With PBEsol with a finer k-mesh on r2SCAN+rVV10 geometries, we obtain for a polar Pca2_1 ZrO2(111) slab between the (0001) faces of two ruthenium electrodes shorted together (6 cation planes thick, hcp Ru strained to fit the film, abrupt single-domain model, polarization counted from cubic fluorite, with 1/2 F added for each outermost cation at its top interface, at the bottom electrode) (remark: the same calculation in r2SCAN+rVV10 missed its lab check; rough, as the potential in the film isn't linear; includes any change in the interface's bonding) a change in electron Schottky barrier height on polarization reversal (P away from minus toward the electrode) of -0.13 eV.

With PBEsol on r2SCAN+rVV10 geometries, we obtain for a short-circuited capacitor of tetragonal P4mm PbZr0.5Ti0.5O3(001) with TiN(001) electrodes (16 cation planes thick, ending in (Zr,Ti)O2 below and PbO above, ordered alloy, rock-salt TiN strained to fit the film, abrupt single-domain model, at the top electrode) (remark: the same calculation in r2SCAN+rVV10 missed its lab check; the electrode is strained by up to 5.5%; sensitive to spin; a band edge may be pinned at the Fermi level; carriers spilled into the film in r2SCAN+rVV10, so barriers and fields reflect a pinned band edge, not the interface; electrons in the film probably pin an interface's barrier; includes any change in the interface's bonding) a change in electron Schottky barrier height on polarization reversal (P away from minus toward the electrode) of -0.21 eV.

Calculations on a polar Pca2_1 Hf0.5Zr0.5O2(111) slab between the (0001) faces of two ruthenium electrodes shorted together (6 cation planes thick, ordered alloy, hcp Ru strained to fit the film, single domain, polarization counted from cubic fluorite, with Ga in place of all the outermost cations and 1/2 O removed for each outermost cation at its top interface, at the bottom electrode) with PBEsol on r2SCAN+rVV10 geometries (remark: the same calculation in r2SCAN+rVV10 missed its lab check; an interface reacted; includes any change in the interface's bonding) yield a change in electron Schottky barrier height on polarization reversal (P away from minus toward the electrode) of -0.15 eV.

Calculations on a shorted capacitor of polar (Pca21) Hf0.5Zr0.5O2 (001) between Mo(110) electrodes (8 cation planes thick, ordered alloy, bcc Mo strained to fit the film, abrupt single-domain model, polarization counted from cubic fluorite, with Ti in place of the metal of the electrode's first plane at its top interface, at the top electrode) with r2SCAN+rVV10 (remark: this method missed its lab check; a band edge is near the Fermi level in r2SCAN+rVV10, so carriers may spill into the film; electrons in the film probably pin an interface's barrier; includes any change in the interface's bonding) yield a change in electron Schottky barrier height on polarization reversal (P away from minus toward the electrode) of 0.75 eV.

Calculations on a polar Pca2_1 ZrO2(001) slab between the (110) faces of two tungsten electrodes shorted together (8 cation planes thick, bcc W strained to fit the film, abrupt single-domain model, polarization counted from cubic fluorite, with 1 O added for each outermost cation at its top interface, at the top electrode) with LDA on r2SCAN+rVV10 geometries (remark: the same calculation in r2SCAN+rVV10 missed its lab check; includes any change in the interface's bonding) yield a change in electron Schottky barrier height on polarization reversal (P away from minus toward the electrode) of 0.53 eV.

With r2SCAN+rVV10, we obtain for a polar Pca2_1 Hf0.5Zr0.5O2(001) slab between the (110) faces of two tungsten electrodes shorted together (8 cation planes thick, ordered alloy, bcc W strained to fit the film, abrupt single-domain model, polarization counted from cubic fluorite, with 1/2 O added and 1/2 H added for each outermost cation at its top interface, at the bottom electrode) (remark: this method missed its lab check; includes any change in the interface's bonding) a change in electron Schottky barrier height on polarization reversal (P away from minus toward the electrode) of -0.50 eV and an effective screening length of the electrodes of -0.038 angstrom.

With spin-polarized r2SCAN+rVV10 on geometries relaxed without spin, we obtain for a short-circuited RuO2(100)/Hf0.5Zr0.5O2(001)/RuO2(100) capacitor with a polar Pca2_1 film and O-terminated electrodes (8 cation planes thick, ordered alloy, rutile RuO2 strained to fit the film, abrupt single-domain model, polarization counted from cubic fluorite, with 1/2 O removed and 1/2 N added for each outermost cation at its top interface, at the top electrode) (remark: the same calculation in r2SCAN+rVV10 missed its lab check; an electrode reconstructed; sensitive to spin; includes any change in the interface's bonding) a change in electron Schottky barrier height on polarization reversal (P away from minus toward the electrode) of 0.99 eV.

With PBEsol with a finer k-mesh on r2SCAN+rVV10 geometries, we obtain for a zero-bias (short-circuit) wurtzite GaN(0001) capacitor with two IrO2-terminated SrIrO3(001) contacts (8 cation planes, cubic perovskite SrIrO3 electrodes strained to the film, single domain) (remark: the same calculation in r2SCAN+rVV10 missed its lab check; an electrode reconstructed; an interface reacted; sensitive to spin; includes any change in the interface's bonding) a change in electron Schottky barrier height on polarization reversal (P away from minus toward the electrode) of 0.17 eV.